Simulation summary

[DD-RSH-CAM with spin-orbit coupling] BaAs2S4 in Cc: calculated bandgap energy = 3.3 eV
[r²SCAN] Fe3Ni4Al in I4/mmm: B0 = 185 GPa
[r²SCAN] CN₄Sc₅ in I4/m: average volume per atom = 12 Å^3/atom
[r²SCAN] TbSnGe in Cmcm, (111) surface: work function = 3.9 eV
[r2SCAN+D4] MoSeS in Pnma, (100) surface: valence band maximum below the vacuum level = 5.5 eV
[r²SCAN] Zr3ZnGa3 in C2/m, (312) surface: work function = 4.0 eV
[r²SCAN] Mg2NiIr5B2 in P4/mbm: B0 = 243 GPa
[HSE06 (on a learned potential's structures, which DFT didn't relax again where its forces were small, with any size correction from that potential's own relaxations, and in HSE06's lattice)] Mg₂O₃Zn in Immm, ion: Cu, by: interstitial, directions: 1 (remark: here with no correction for the supercell's size): HSE06 migration barrier of interstitial Cu along the lowest-energy path = 0.945 eV
[the study of a defect (r2SCAN, against HSE06's band edges)] Li2Sr2HfSe5 in C2/m, interstitial H: formation energy of the defect with the Fermi level at mid-gap, under growth conditions that favour it = 1.05 eV
[HSE] Hg₅Te₈Tl₂ in I4̄m2: calculated minimum direct energy gap = 0.30 eV, calculated fundamental gap including spin–orbit effects = 0.00 eV
[r²SCAN] BiCa₂Pd₂ in Immm, neutral Ca vacancy: change in net magnetic moment per vacancy = 0.00 μ_B
[r²SCAN] In₂NiY in Cmcm, (130) face, no spin: work function = 3.8 eV